Calculated properties

At the PBE0-D3(BJ)//ωB97X-D3(BJ) level, the gas-phase dissociative ionization e⁻ + BCl(NMe3) → BCl⁺ + NMe3 + 2 e⁻ (remark: not checked against measurements) shows a thermodynamic threshold energy at 0 K of 10.33 eV.
At the B2GP-PLYP-D3(BJ)//ωB97X-D3(BJ) level, the gas-phase ion-pair formation e⁻ + TiCp(NH2)3 → Ti(NH2)3⁺ + Cp⁻ + e⁻ (remark: not checked against measurements) shows a thermodynamic threshold energy at 0 K of 8.00 eV.